Computed values

Q: What does HSE give for a neutral Mo-on-Al antisite (next to 4 Al, 2 Mo, 2 Nb and 4 Ni) in NbMoNi2Al4 in P-4m2 (32-atom cell)?
A: The average DOS within approximately ±0.4 eV of the Fermi level is 0.606 states/eV per atom.